## MgCdZn4O6 (Cm)
vdW-DF2 results
remark: doubtful: it includes the strain energy of another functional's geometry
formation energy from the elements: -1.8 eV/atom

## Pt-Al compound Pt3Al4 (C2/m, #12)
LDA results
remark: doubtful: it includes the strain energy of another functional's geometry
formation energy from the elements: -0.9 eV/atom

## gold vanadium oxide AuVO2 (R-3m, #166)
PBE results
formation energy from the elements: -1.6 eV/atom

## GaAl2N3 (Cm), Cm order with 44% unlike pairs
PBEsol+D3 results
remark: doubtful: it includes the strain energy of another functional's geometry
formation energy from the elements: -1.4 eV/atom

## LiCNS (P6_3mc, #186)
PET-MAD-S 1.6 (machine-learned potential) results
formation energy from the elements: -0.5 eV/atom

## hafnium chromium arsenide HfCrAs4 (Cm, #8)
MS2 results
remark: doubtful: it includes the strain energy of another functional's geometry
formation energy from the elements: -0.4 eV/atom

## MgCuO2 (Cm)
r2SCAN results
remark: doubtful: it includes the strain energy of another functional's geometry
formation energy from the elements: -1.6 eV/atom

## lanthanum titanium scandium oxide La2TiScO6 (P4/mmm, #123)
SevenNet-0 (machine-learned potential) results
formation energy from the elements: -3.3 eV/atom

## Ni-In-Sn compound NiInSn (F-43m, #216)
PET-OMat-S (machine-learned potential) results
formation energy from the elements: -0.2 eV/atom

## Ca-Mg-Al compound CaMg2Al2 (Cm, #8)
PBEsol results
formation energy from the elements: -0.1 eV/atom

## Mg3Sb2 (magnesium antimonide) (Pn-3m, #224)
PBE+D4 results
remark: doubtful: it includes the strain energy of another functional's geometry
formation energy from the elements: -0.3 eV/atom
measured: Mg3Sb2 (P-3m1): formation enthalpy = -68.1 kcal/mol

## strontium hafnium tin oxide Sr2HfSnO6 (P4/mmm, #123)
PBEsol results
formation energy from the elements: -2.9 eV/atom